Computed values

SiN:H (amorphous, H content 20 at.%, model Si₄₄N₆₂H₂₆), one HF molecule, energetically preferred site in one glass model, centered 2.15 Å from the nearest atom of the unperturbed network, closest approach H–N at 1.58 Å
functional: r2SCAN on r2SCAN+rVV10 geometries
remark: not checked against measurements; the glass is a bond-switching model; for the intact gas, which may also react with the glass
E_sol (vs. free gas, < 0 if bound): -0.78 eV

amorphous ZrO2, one H2O molecule, at one cell's lowest site, centred 1.54 Å from the nearest atom of the undisturbed glass, closest contact H to O 1.49 Å
functional: r2SCAN on r2SCAN+rVV10 geometries
remark: not checked against measurements; a learned potential made the glass; bonds of the glass change; for the intact gas, which may also react with the glass
E_sol (vs. free gas, < 0 if bound): -0.53 eV

an extra Mg atom in porous organosilicate glass (SiCOH) with two methyl groups to three Si, charge 0, mean over cells' lowest sites
functional: HSE06 on r2SCAN geometries
remark: not checked against measurements; the glass is a bond-switching model
solution energy relative to an isolated Mg atom: -0.41 eV

Mo₂N (dimolybdenum nitride) in I4₁/amd, No. 141, Siᵢ defect
functional: RPBE on r2SCAN geometries
remark: not checked against measurements; the host's order may not be its lowest; the perfect host can distort, which makes this less sure; the ideal crystal is unstable in this method; a lower, rearranged form of the interstitial may be missing; a lower, disordered structure isn't counted
impurity formation energy of Si with μ_Si = E_bulk(Si): 2.99 eV

TaSi₂ (tantalum disilicide) in P6₂22, No. 180, W_Ta defect
functional: RPBE on r2SCAN geometries
remark: not checked against measurements
solution energy of W relative to bulk W and bulk Ta: 0.67 eV

RuAl (ruthenium aluminide) in Pm3̄m, No. 221, Si_Ru defect
functional: optB86b-vdW on r2SCAN geometries
remark: not checked against measurements
solution energy of Si relative to bulk Si and bulk Ru: 0.71 eV

a-SiOCN (11 at.% H, Si₄₀O₄₀N₁₈C₁₀H₁₄ supercell), one Ar atom, energetically preferred site in one glass model, centered 2.83 Å from the nearest atom of the unperturbed network, closest approach Ar–H at 2.83 Å
functional: rev-vdW-DF2 on r2SCAN+rVV10 geometries
remark: not checked against measurements; the glass is a bond-switching model
E_sol (vs. free gas, < 0 if bound): -0.28 eV

porous organosilicate glass (SiCOH) with two methyl groups to three Si (modelled as Si27C18O45H54), one H2 molecule, at one cell's lowest site, centred 2.78 Å from the nearest atom of the undisturbed glass, closest contact H to H 2.68 Å
functional: r2SCAN+rVV10
remark: not checked against measurements; the glass is a bond-switching model
E_sol (vs. free gas, < 0 if bound): -0.10 eV
zero-point vibrational energy (ZPVE) correction to the solution energy: 0.05 eV

ZrB₂ (zirconium diboride) in P6/mmm, No. 191, Coᵢ defect
functional: r2SCAN meta-GGA
remark: not checked against measurements; may not be converged with the cell's size; it pushes an atom of B off its site
impurity formation energy of Co with μ_Co = E_bulk(Co): 6.27 eV

NiSi (nickel monosilicide) in Pnma, No. 62, bound B–vacancy pair, with the vacancy on the Si site,, B coordinated by 6 Ni and 2 Si, vacancy formation energy included, B from B₂H₆ releasing H₂, removed Si referenced to elemental Si
functional: r2SCAN meta-GGA
remark: not checked against measurements
solution energy E_sol excluding zero-point energy: 1.51 eV
E_sol (with ZPE): 1.13 eV

WC (tungsten carbide) in P6̄m2, No. 187, Cu_C defect
functional: RPBE on r2SCAN geometries
remark: not checked against measurements
Cu impurity formation energy, referenced to bulk Cu and diamond: 6.33 eV

Si₃₂C₁₆O₄₈H₃₂ supercell representing OSG (SiCOH) with one CH₂ bridge per three oxygen bridges, one NH3 molecule, energetically preferred site in one glass model, centered 2.53 Å from the nearest atom of the unperturbed network, closest approach H–O at 2.44 Å
functional: PBE0-D3(BJ) on r2SCAN+rVV10 geometries
remark: not checked against measurements; the glass is a bond-switching model
E_sol (vs. free gas, < 0 if bound): -0.50 eV

Ir (iridium) in Fm3̄m, No. 225, Pᵢ defect, most favorable position, P 6-fold coordinated by Ir, with respect to P in gaseous P2
functional: PBEsol on rescaled r2SCAN geometries
remark: not checked against measurements; the small cell strains the interstitial, raising its energy
solution energy E_sol excluding zero-point energy: 2.36 eV
solution energy E_sol with r²SCAN ZPE: 2.43 eV

single Ca interstitial in amorphous SiOₓ, x = 1.5, charge q = +1, EF − E_VBM = Eg/2, mean of the per-cell minimum-energy sites
functional: PBEsol on r2SCAN geometries
remark: not checked against measurements; the glass is a bond-switching model; the glass settled further in some cells
solution energy with bulk calcium as the reference state: -0.40 eV
solution energy relative to an isolated Ca atom: -2.50 eV

NiAl (nickel monoaluminide) in Pm3̄m, No. 221, Na_Ni defect, rich conditions defined by equilibrium with the elemental solids or by vacancy formation energies falling to zero, other intermetallic or compound phases disregarded
functional: r2SCAN meta-GGA
remark: not checked against measurements
solution energy of Na under Ni-rich conditions, relative to bulk Na: 3.39 eV
solution energy of Na under Al-rich conditions, relative to bulk Na: 2.33 eV

Pt (platinum) in Fm3̄m, No. 225, one carbon atom captured by a single vacancy, C coordinated by 5 Pt, vacancy formation energy included, C referenced to diamond
functional: PBEsol on rescaled r2SCAN geometries
remark: not checked against measurements; run without spin, though r2SCAN would give the crystal moments
solution energy E_sol excluding zero-point energy: 2.34 eV

amorphous organosilicate dielectric (SiCOH) averaging 0.33 methyl groups per silicon atom (simulated as Si₃₀C₁₀O₅₅H₃₀), one N2 molecule, energetically preferred site in one glass model, centered 2.64 Å from the nearest atom of the unperturbed network, closest approach N–H at 2.83 Å
functional: rev-vdW-DF2 on r2SCAN+rVV10 geometries
remark: not checked against measurements; the glass is a bond-switching model
E_sol (vs. free gas, < 0 if bound): -0.22 eV

excess Co atom in a SiC:H dielectric with 42% H, charge 0 e, most stable site in each amorphous cell, cell-averaged
functional: HSE06 on r2SCAN geometries
remark: not checked against measurements; the glass is a bond-switching model; the glass settled further in some cells
solution energy relative to an isolated Co atom: -1.79 eV

AlIr in Pm3̄m, No. 221, Oᵢ defect, most stable position, O coordination: 2 Al + 2 Ir, O source: O₂(g)
functional: r2SCAN meta-GGA
remark: not checked against measurements; the real crystal is probably full of vacancies, unlike this ideal one
solution energy E_sol excluding zero-point energy: 1.07 eV
E_sol (with ZPE): 1.12 eV

an extra Ru atom in amorphous Nb2O5, charge +3, Fermi level at mid-gap, mean over cells' lowest sites
functional: r2SCAN+rVV10 on r2SCAN geometries
remark: not checked against measurements; a learned potential made the glass; the glass settled further in some cells
solution energy with bulk ruthenium as the reference state: -0.37 eV
solution energy relative to an isolated Ru atom: -7.04 eV

Cu dissolved interstitially in a-SiCN:H with 21% H, charge q = +2, EF − E_VBM = Eg/2, mean of the per-cell minimum-energy sites
functional: HSE06 on r2SCAN geometries
remark: not checked against measurements; the glass is a bond-switching model; the guest binds to a flaw of the glass in some cells; an electronic state is unsure; the glass settled further in some cells
solution energy relative to an isolated Cu atom: -0.15 eV

gold interstitial in amorphous As₂Se₃, charge q = +1, EF − E_VBM = Eg/2, mean of the per-cell minimum-energy sites
functional: r2SCAN meta-GGA
remark: not checked against measurements; a learned potential made the glass; the guest binds to a flaw of the glass in some cells
solution energy with bulk gold as the reference state: 0.28 eV
solution energy relative to an isolated Au atom: -3.15 eV

Ta (tantalum) in Im3̄m, No. 229, Clᵢ defect, most favorable site, Cl 6-fold coordinated to Ta, μ_Cl referenced to HCl consumed and H₂ formed
functional: r2SCAN meta-GGA
remark: not checked against measurements
solution energy E_sol excluding zero-point energy: 2.43 eV
E_sol (with ZPE): 2.45 eV

Si₃₆F₈O₆₈ model of FSG (SiOF) containing 7 atom % F, one H2O molecule, energetically preferred site in one glass model, centered 2.64 Å from the nearest atom of the unperturbed network, closest approach H–O at 1.91 Å
functional: r2SCAN on r2SCAN+rVV10 geometries
remark: not checked against measurements; the glass is a bond-switching model
E_sol (vs. free gas, < 0 if bound): -0.35 eV

indium interstitial in amorphous InGaZnO₄, charge q = +3, EF − E_VBM = Eg/2, mean of the per-cell minimum-energy sites
functional: PBEsol on r2SCAN geometries
remark: not checked against measurements; a learned potential made the glass
solution energy with bulk indium as the reference state: -2.73 eV
solution energy relative to an isolated In atom: -5.45 eV

CuAl₂ (copper dialuminide) in I4/mcm, No. 140, Ni_Cu defect, rich conditions defined by equilibrium with the elemental solids or by vacancy formation energies falling to zero, other intermetallic or compound phases disregarded
functional: r2SCAN meta-GGA
remark: not checked against measurements
solution energy of Ni under Cu-rich conditions, relative to bulk Ni: -0.92 eV
solution energy of Ni under Al-rich conditions, relative to bulk Ni: -1.39 eV

glassy phosphosilicate network of composition Si₃₂P₄O₇₄ with 0.125 P atoms per Si, one NH3 molecule, energetically preferred site in one glass model, centered 2.22 Å from the nearest atom of the unperturbed network, closest approach H–O at 1.91 Å
functional: PBE0-D3(BJ) on r2SCAN+rVV10 geometries
remark: not checked against measurements; the glass is a bond-switching model
E_sol (vs. free gas, < 0 if bound): -0.73 eV

non-crystalline silicon oxycarbide containing 9 atom % C but no H (simulation cell Si₄₂C₁₀O₆₄), one Ar atom, energetically preferred site in one glass model, centered 3.45 Å from the nearest atom of the unperturbed network, closest approach Ar–O at 3.45 Å
functional: r2SCAN on r2SCAN+rVV10 geometries
remark: not checked against measurements; the glass is a bond-switching model
E_sol (vs. free gas, < 0 if bound): -0.09 eV

Ni2Si in Pnma, F trapped at a vacancy of Si, F next to 10 Ni, including the vacancy's formation, F taken from HF with release of H2, removed Si referred to the pure element
functional: RPBE on rescaled r2SCAN geometries
remark: not checked against measurements
solution energy E_sol excluding zero-point energy: 3.92 eV
solution energy E_sol with r²SCAN ZPE: 3.84 eV

TaN (tantalum nitride) in P6̄m2, No. 187, Tiᵢ defect
functional: RPBE on r2SCAN geometries
remark: not checked against measurements
impurity formation energy of Ti with μ_Ti = E_bulk(Ti): 10.23 eV

Al₃Sc (scandium trialuminide) in Pm3̄m, No. 221, Mg_Al defect
functional: r2SCAN meta-GGA
remark: not checked against measurements
solution energy of Mg relative to bulk Mg and bulk Al: 0.50 eV

an extra Al atom in amorphous Ta40W35Si25, relaxed from the largest voids, mean over sites
functional: r2SCAN meta-GGA
remark: not checked against measurements; a learned potential made the glass; the glass settled further at some sites
solution energy with bulk aluminum as the reference state: 0.54 eV